Compound & Space group & System & Functional & Remark & Result \\
\hline
clean Al(111) & - & surface Al atom (bonded to 7 Al, and to F of the adsorbate; 0.1 Å above the adsorbate-free surface's top heavy atom) beside reacted ClF3 (split into Cl (on Al) and 3 × F (on Al)), θ = 0.91 nm⁻² & r2SCAN+rVV10 & other products may be lower & length of the shortest aluminum–aluminum bond 2.78 angstrom; upper end of the Al–Al bond-length range 2.95 angstrom; d(Al–F_ads) 1.87 angstrom \\
4H-SiC & P63mc & P on C's site next to interstitial H, on the hexagonal site of C, net spin 0 μB at charge +2 and 1 μB at charge +1, in a metastable form at charge +2 & DFT-r2SCAN & one charge is never the lowest (negative U); the pair isn't bound at some charges; one vibration describes it poorly; from an extrapolated curve; such values missed their lab check & S (q = +1, from the q = +2 geometry) 21 \\
In$_2$S$_3$/In$_2$S$_3$ bilayer with α-In$_2$Se$_3$-type layers, octahedral sides outward and stacking sequence AcBbA BcCaB & - & compressed along the stacking direction at 2 GPa, stacking written bottom first, anions in caps & HSE06 on r2SCAN+rVV10 geometries & not checked against measurements; a layer's own planes slip at some shifts, so it may keep its form only by symmetry & computed band gap 1.85 eV \\
($\bar{1}$11) facet of HfF$_4$ & - & ligand transfer F* + Hacac → acac* + HF, which hands acac to a top Hf atom (originally bonded to 6 F), lateral cell area of 1.78 nm² & HSE06-D3(BJ)//r2SCAN+rVV10 & r2SCAN+rVV10 missed its lab check on barriers & activation energy E$_a$, referenced to the adsorbed state 0.94 eV; E$_{TS}$ − E$_{separated}$ reactants -0.65 eV; backward barrier from the adsorbed product state 0.60 eV \\
rutile TiO2 & P42/mnm & Hg on Ti's site, charge -1, spin 1/2, about Ci symmetry, nucleus: Ti with 6 O at 1.83 to 2.00 Å, 3.0 Å from the atom with the most spin, mean of 2 alike & PBEsol on HSE06 geometries & this charge is never the stable one & isotropic hyperfine parameter a for ⁴⁷Ti 0.94 MHz; ⁴⁷Ti anisotropic hyperfine coupling b (A∥ = a + 2b) -0.14 MHz; nuclear quadrupole coupling constant C$_Q$ of ⁴⁷Ti 28.7 MHz; N↑ − N↓ in the atom's Voronoi cell -0.007 electrons \\
α-cristobalite SiO$_2$(101) at a hydroxyl coverage of 4.9 nm⁻² (one OH per silanol Si) & - & reaction O-SiHCl2* + N2O → O-SiCl2(OH)* + N2 (oxidant's insertion; following O-H* + SiHCl3 → O-SiHCl2* + HCl; the grafted Si is bonded to one O of the surface), periodic cell with a 1.63 nm² cross section & r2SCAN+rVV10 & - & ZPVE correction to ΔE‡ referenced to the adsorbed reactants -0.10 eV; ZPE(TS) − ZPE(separated reactants) -0.08 eV; ZPE contribution to the adsorption energy of the intact reactant 0.02 eV; ZPE(separated products) − ZPE(separated reactants) -0.01 eV \\
a-Ga-Zn-O (cation ratio Ga:Zn = 5:1) & - & Ga atom (bonded to 5 O; 3.57 Å from the defect) at an O vacancy holding one H (charge +1; as H on metal; the missing O was bonded to 3 Ga; nearest metals Ga at 1.8 Å, Ga at 1.8 Å, Ga at 2.0 Å, Zn at 2.9 Å and Ga at 3.0 Å) & HSE06 on r2SCAN geometries & such values missed their lab check; a learned potential made the glass & ⁷¹Ga quadrupole coupling constant (C_Q) 20.8 MHz \\
Si(100)-(2×1), with one Cl on each dimer atom & - & etch step (*Si)2(*SiCl)SiCl + ClF3(g) → (*Si)2SiClF + *SiCl(ClF2) (ClF3 breaking the Si-Si dimer bond), 1.18 nm² cell & r2SCAN+rVV10 & its k-points omit Γ, so the gap may be too wide & highest occupied level of the slab relative to the vacuum level before reaction -6.21 eV; lowest unoccupied orbital energy of the initial slab on the absolute vacuum scale -4.71 eV; E$_{HOMO}$ of the reacted slab (E$_{vac}$ = 0, any gas product removed) -7.00 eV; slab LUMO energy vs. vacuum after reaction, with any gas-phase product removed -5.49 eV \\
amorphous In-Ga-Zn oxide (In:Ga:Zn = 2:1:3) & - & Zn atom (bonded to 4 O; 3.91 Å from the defect) at interstitial H (charge -1; as H on metal; nearest metals Zn at 1.7 Å, Zn at 1.9 Å, Zn at 2.5 Å, Zn at 2.8 Å and Zn at 3.1 Å) & DFT-r2SCAN & not checked against measurements; a learned potential made the glass; usually not the lowest form at this charge; includes a lasting rearrangement of the glass; without the cell's charged background, about 0.2 eV higher per unit of positive charge; with the core hole its sign may differ & initial-state contribution to the Zn 1s binding energy shift from the average over Zn atoms in the defect-free film 0.47 eV; initial-state contribution to the Zn 1s binding energy shift, referenced to the same atom with no defect present -0.08 eV \\
monoclinic HfO$_2$ & - & Nb–vacancy complex (Nb$_\text{Hf}$–V$_\text{O}$), charge -3, spin 1, on the O site with 3 Hf at a mean 2.08 Å, about C1 symmetry, nucleus: O with 3 Hf at 2.04 to 2.24 Å and 1 Nb at 2.23 Å, 2.23 Å from the atom with the most spin & DD-PBE0 on HSE06 geometries & the ground state is unsure & a$_{iso}$(¹⁷O) -0.32 MHz; uniaxial hyperfine constant b of the oxygen-17 nucleus (A∥ = a + 2b) -2.50 MHz; ¹⁷O quadrupolar coupling constant C$_Q$ -1.31 MHz; N↑ − N↓ in the atom's Voronoi cell 0.079 electrons \\
In-Ga-Zn oxide (amorphous, 3:2:1 metal atomic ratio) & - & Ga atom (bonded to 4 O; 3.64 Å from the defect) at an O vacancy (charge +2; the missing O was bonded to 2 In, 1 Ga and 1 Zn; nearest metals Ga at 2.0 Å, In at 2.1 Å, Zn at 2.2 Å, In at 2.2 Å and In at 3.4 Å) & LAK on r2SCAN geometries & such values missed their lab check; a learned potential made the glass & ⁷¹Ga quadrupole coupling constant (C_Q) 13.6 MHz \\
O vacancy holding one H in amorphous In-Sn oxide (In:Sn = 5:1) & - & site-averaged, E$_F$ at the CBM, relative to ½O$_2$ and ½H$_2$ & HSE06 (relaxed in HSE06) & a learned potential made the glass; not checked against measurements & formation energy in charge state +1 2.48 eV \\
gaseous Ti(SiH3)(NMe2)2 & - & name: bis(dimethylamido)(silyl)titanium & ωB97M-V//ωB97X-D3(BJ) & not checked against measurements & adiabatic electron affinity 0.88 eV \\
second intermediate in the aqueous cleavage of the Si-O bond of Si(CH3)2(OH)-OSiH3 (a cluster model of a low-k organosilicate) by HF with HCl & - & 3 further explicit waters, etchant at 1 mol/L, its parts already together, associative path; at this point: adduct & B3LYP-D4/C-PCM & - & Si–O_LG distance (LG: leaving group) 1.794 angstrom; length of the new Si-F bond 1.735 angstrom; entering group–reaction centre–leaving group bond angle 83 ° \\
Mn-doped zinc-blende ZnO (25% of cations replaced) & - & zero stress, one Zn$_{36}$Mn$_{12}$O$_{48}$ special quasirandom structure (SQS) & DFT (LDA) & not checked against measurements; an electronic state is unsure & lattice parameter a 4.525 angstrom \\
β-Si3N4(0001) with 6.0 NH2 and 6.0 NH per nm², then modified (NH2 replaced by Br: 0.7 per nm²) & - & recoil ejection of Br from the surface, Br bonded to 1 surface Si atom and 0.28 Å lower than the highest atom, initial velocity along the outward normal, 1.50 nm² supercell, T = 0 K & DFT-r2SCAN & - & pre-kick Br-Si surface-attachment bond length 2.29 angstrom; initial Bader charge of the Br recoil atom -0.73 e; mean Bader charge on the bonded Si neighbors before the kick 2.97 e \\
bixbyite In2O3 & Ia-3 & interstitial Si, charge +4, no free-carrier scattering & PBEsol (partly with r2SCAN force constants) + T-matrix and Boltzmann transport & the same calculation in r2SCAN missed its lab check on dopants that give free carriers; the defect's scattering is probably a little low; rough, as it's largely extrapolated to long waves & phonon thermal conductivity at 300 K and a defect density of 1 × 10²¹ cm⁻³ 3.93 W/mK \\
solid Pt(cod)(C4F9)2 (C4F9 has SMILES F[C-](F)C(F)(F)C(F)(F)C(F)(F)F) & - & molecular crystal in the P$\bar{1}$ structure, primitive cell of 4 formula units & PBE0-D4//rev-vdW-DF2 & the same calculation in rev-vdW-DF2 missed its lab check on differences between like compounds & sublimation energy at 0 K without ZPE 113.0 kJ/mol; latent heat of sublimation at 298 K, estimated by subtracting 2RT from the static energy 108.1 kJ/mol; DFT-D4 dispersion term in the electronic sublimation energy 111.5 kJ/mol \\
free-standing Hf$_{0.5}$Zr$_{0.5}$O$_2$ slab (parent phase: polar orthorhombic Pca21, orientation: (010), cation layers: 6) & - & polar axis c, Hf and Zr in alternate planes, 2×1 cell, bare, doped with 1 Ti for Hf per 53 Å² cell, dopants in the outermost cation layer & r2SCAN+rVV10 & not checked against measurements & average effective coordination number (ECN) of titanium atoms 3.8; avg. bond length (Ti) 1.860 angstrom; mean Bader charge q$_B$ of titanium 2.24 e; mean bond-vector change far from the dopant atoms 0.00 angstrom \\
Ti$_2$AlN & P6$_3$/mmc & Ge atom occupying a Ti lattice site & optB86b-vdW on r2SCAN geometries & not checked against measurements & heat of solution of germanium (references: bulk Ge and bulk Ti) 3.58 eV \\
reaction of PtF$_6$ with HCOOH to form Pt(HCOO)F$_5$ and HF in the gas phase & - & - & transition-state theory with Eckart tunneling on r2SCAN-D4//ωB97X-D3(BJ) & the same calculation in ωB97M-V missed its lab check on rates; overstated, as the saddle lies below the reactants; strong spin-orbit coupling is left out & log10 of the bimolecular rate constant in cm³/(molecule·s) at 100 °C (high-pressure limit) -19.8; log10 of the bimolecular rate constant in cm³/(molecule·s) at 200 °C (high-pressure limit) -18.2; log10 of the bimolecular rate constant in cm³/(molecule·s) at 300 °C (high-pressure limit) -17.1; log10 of the bimolecular rate constant in cm³/(molecule·s) at 400 °C (high-pressure limit) -16.3 \\
reaction Ni(Me-amd)2* → Ni(Me-amd)* + Me-amd* on Al/Ni-terminated NiAl(110) precovered with 7.3 CH3 per nm² & - & 1.64 nm² cell, Me-amd: N,N'-dimethylacetamidinate & rev-vdW-DF2 & this method missed its lab check on clean surfaces' barriers; the surface itself rearranges; a bond is so stretched that an adsorbate may be little more than its pieces; the layer rearranges into a higher form than its reference, and a lower one may exist & E$_a$ from the adsorbed reactant 0.47 eV \\
In-Ga-Zn oxide (amorphous, 5:1:3 metal atomic ratio) & - & O atom (bonded to 2 In and 2 Zn; 2.90 Å from the defect) at an O vacancy with one H 2.5 Å away (charge -1; as H on metal; the missing O was bonded to 2 In, 1 Ga and 1 Zn; the metals nearest to the vacant site are In at 1.8 Å, In at 1.9 Å, In at 2.7 Å, In at 3.3 Å and Ga at 3.6 Å) & DFT-r2SCAN & such values missed their lab check; a learned potential made the glass; it may ionize in a larger cell; metals trap two of the electrons, and in HSE06 such forms are almost never as stable as charge +1 & ¹⁷O quadrupole coupling constant (C_Q) -1.83 MHz; quadrupole asymmetry parameter η 0.89 \\
wurtzite AlN & P63mc & S on N's site next to Zr on Al's site, charge -1, spin 1/2, about C1 symmetry, nucleus: Al with 4 N at 1.86 to 1.96 Å, 2.68 Å from the atom with the most spin & r2SCAN on HSE06 geometries & the ground state is unsure; the isotropic part lacks core polarization & ²⁷Al Fermi contact coupling A$_{iso}$ -3.98 MHz; ²⁷Al anisotropic hyperfine constant b (A∥ = a + 2b) 2.69 MHz \\
a-In-Ga-O (cation ratio In:Ga = 2:1) & - & O atom (bonded to 3 In; 2.64 Å from the defect) at an O vacancy (charge +2; the missing O was bonded to 2 In and 1 Ga; nearest metals Ga at 2.0 Å, In at 2.0 Å, In at 2.5 Å, In at 3.4 Å and In at 3.4 Å) & DFT-r2SCAN & not checked against measurements; a learned potential made the glass; without the cell's charged background, about 0.2 eV higher per unit of positive charge; with the core hole its sign may differ & initial-state contribution to the O 1s binding energy shift from the average over O atoms in the defect-free film -0.59 eV; initial-state contribution to the O 1s binding energy shift, referenced to the same atom with no defect present 0.03 eV \\
SiO2 on Si0.75Ge0.25(001) strained to Si & - & interstitial H (charge 0; spin moment 1 μB; 0.9 Å into the amorphous SiO2 from the interface; nearest its centre are H at 0.0 Å, Si at 1.5 Å and O at 2.4 Å) in a stack & PBEsol on HSE06 geometries & atoms' shifts narrowly missed their lab check; one small model of the interface; the alloy is an ordered stand-in & initial-state Si 2p binding energy shift due to the defect, for a single atom 1.5 Å from the defect centre -0.09 eV; defect-induced O 1s XPS binding energy shift in the initial-state approximation, averaged over 2 atoms located 2.4 Å from the center of the defect 0.00 eV; defect-induced O 1s XPS binding energy shift in the initial-state approximation, averaged over 3 atoms located 2.6 Å from the center of the defect -0.01 eV; initial-state Si 2p binding energy shift due to the defect, for a single atom 2.6 Å from the defect centre 0.06 eV; initial-state Si 2p binding energy shift due to the defect, for a single atom 2.7 Å from the defect centre 0.01 eV; defect-induced O 1s BE shift without final-state effects (one atom 2.7 Å from the defect center, lower signed value of the 2 site types there) 0.00 eV \\
In-Ga-Zn oxide (amorphous, 1:4:1 metal atomic ratio) & - & Ga atom (bonded to 4 O; 3.03 Å from the defect) at an O vacancy holding one H (charge +1; as H on metal; the missing O was bonded to 1 In and 2 Ga; nearest metals Ga at 2.0 Å, In at 2.1 Å, Ga at 2.2 Å, Ga at 3.1 Å and In at 3.6 Å) & DFT-r2SCAN & not checked against measurements; a learned potential made the glass; without the cell's charged background, about 0.2 eV higher per unit of positive charge; with the core hole its sign may differ & initial-state contribution to the Ga 1s binding energy shift from the average over Ga atoms in the defect-free film -0.16 eV; initial-state contribution to the Ga 1s binding energy shift, referenced to the same atom with no defect present -0.12 eV \\
clean Ta(110) & - & ordered monolayer of the thiol C6HF5S (R-SH → RS* + ½ H2, R = pentafluorophenyl), 4.35 molecules/nm², 2 per cell & rev-vdW-DF2 & this kind of calculation missed its lab check; such tilts were far too large & average tail tilt angle from the surface normal 1 ° \\
CeO$_2$ & Fm$\bar{3}$m & cleavage along the (311) plane, CaF2 prototype, two O-terminated surfaces, initial interplanar distance 0.82 Å at the cleavage plane & PBEsol on rescaled r2SCAN geometries & not checked against measurements; the clean faces are a reconstruction, which may need heat to form & relaxed work of separation W$_{sep}$ in the 1×1 surface cell (both surfaces combined) 2.64 J/m^2 \\
Ti-for-Sc substitution at the Σ11 (113)[1$\bar{1}$0] STGB of L1₂-ordered Al$_3$Sc & - & 1.81 at/nm² of solute & DFT-r2SCAN & - & d$_{min}$(Ti-Al) 2.71 angstrom; d$_{min}$(Ti-Sc) 2.93 angstrom; Bader partial charge on the Ti solute 0.77 e; grain boundary expansion relative to the clean boundary, measured along the boundary normal -0.05 angstrom \\
dissociation of adsorbed Ru(acac)2(CO)$_2$ into Ru(acac)(CO)$_2$* and acac* on ruthenium(10$\bar{1}$5) bearing a CO precoverage of 5.9 nm⁻² & - & 1.69 nm² cell, acac: acetylacetonate & harmonic transition-state theory on rev-vdW-DF2 & this method missed its lab check on clean surfaces' barriers; DFT didn't follow the whole path; may be too fast, as any rise to the separated fragments isn't counted & log10 of the forward rate constant in s⁻¹ at 200 °C 0.7; log10 of the forward rate constant in s⁻¹ at 300 °C 3.2; log10 of the forward rate constant in s⁻¹ at 400 °C 5.0 \\
Ni2Al3 & P-3m1 & N trapped at a vacancy of Ni, N next to 4 Al & RPBE on rescaled r2SCAN geometries & not checked against measurements; the lowest interstitial has a host atom off its site, which may take a high barrier to reach; in the undisturbed crystal it would dissolve less, bind to vacancies more strongly and perhaps move faster & binding energy of interstitial nitrogen to the vacancy excluding ZPE (positive for attraction) 1.09 eV; vacancy trap binding energy for the nitrogen interstitial (attraction positive, r2SCAN ZPVE included) 1.09 eV \\